DFT results

Within r2SCAN+D3, amorphous Se<sub>64.5</sub>As<sub>24</sub>Ga<sub>11.5</sub> (remark: a learned potential made the glass) is found to have a per-atom formation energy of -0.172 eV atom⁻¹.
Within r2SCAN+D3, amorphous As40Ga10S50 (remark: a learned potential made the glass) is found to have a per-atom formation energy of -0.189 eV atom⁻¹.
amorphous As27Ge18Si10Te45 was studied in r2SCAN+D3 (remark: a learned potential made the glass), where its per-atom formation energy equals 0.0742 eV atom⁻¹.
Within r2SCAN+D3, amorphous S<sub>40</sub>As<sub>27</sub>Ge<sub>18</sub>Si<sub>15</sub> (remark: a learned potential made the glass) is found to have a per-atom formation energy of -0.240 eV atom⁻¹.
Within r2SCAN+D3, amorphous S<sub>47</sub>Ge<sub>33</sub>Ga<sub>15</sub>As<sub>5</sub> (remark: a learned potential made the glass) is found to have a per-atom formation energy of -0.311 eV atom⁻¹.
amorphous MgO–SiO<sub>2</sub> (61 mol% MgO, 39 mol% SiO<sub>2</sub>) was studied in r²SCAN (remark: a learned potential made the glass), where its per-atom formation energy equals -2.927 eV atom⁻¹.
Within r²SCAN, amorphous Si73La20Ta7 oxide (remark: a learned potential made the glass) is found to have a per-atom formation energy of -3.075 eV atom⁻¹.
Within r2SCAN+D3, amorphous S<sub>64</sub>Ge<sub>21</sub>Ga<sub>15</sub> (remark: a learned potential made the glass) is found to have a per-atom formation energy of -0.423 eV atom⁻¹.
amorphous SiO<sub>2</sub>–Al<sub>2</sub>O<sub>3</sub>–Y<sub>2</sub>O<sub>3</sub> (58.7 mol% SiO<sub>2</sub>, 28.6 mol% Al<sub>2</sub>O<sub>3</sub>, 12.7 mol% Y<sub>2</sub>O<sub>3</sub>) was studied in r²SCAN (remark: a learned potential made the glass), where its per-atom formation energy equals -3.154 eV atom⁻¹.
amorphous Te<sub>66</sub>Ge<sub>25</sub>As<sub>9</sub> was studied in r2SCAN+D3 (remark: a learned potential made the glass), where its per-atom formation energy equals 0.0696 eV atom⁻¹.
amorphous Se<sub>40</sub>Sb<sub>24.5</sub>As<sub>24</sub>Ge<sub>11.5</sub> was studied in r2SCAN+D3 (remark: a learned potential made the glass), where its per-atom formation energy equals -0.0581 eV atom⁻¹.
amorphous Al35Ta35La30 oxide was studied in r²SCAN (remark: a learned potential made the glass), where its per-atom formation energy equals -3.283 eV atom⁻¹.
amorphous SiO<sub>2</sub>–Al<sub>2</sub>O<sub>3</sub>–La<sub>2</sub>O<sub>3</sub> (65.8 mol% SiO<sub>2</sub>, 20.8 mol% Al<sub>2</sub>O<sub>3</sub>, 13.4 mol% La<sub>2</sub>O<sub>3</sub>) was studied in r²SCAN (remark: a learned potential made the glass), where its per-atom formation energy equals -3.143 eV atom⁻¹.
amorphous S<sub>67.2</sub>As<sub>18</sub>Se<sub>14.8</sub> was studied in r2SCAN+D3 (remark: a learned potential made the glass), where its per-atom formation energy equals 0.0274 eV atom⁻¹.
amorphous Te<sub>33.6</sub>As<sub>27</sub>Ge<sub>18</sub>Si<sub>14</sub>Se<sub>7.4</sub> was studied in r2SCAN+D3 (remark: a learned potential made the glass), where its per-atom formation energy equals 0.0372 eV atom⁻¹.
Within r²SCAN, amorphous La50Si43Ta7 oxynitride with 40% N (remark: a learned potential made the glass) is found to have a per-atom formation energy of -2.542 eV atom⁻¹.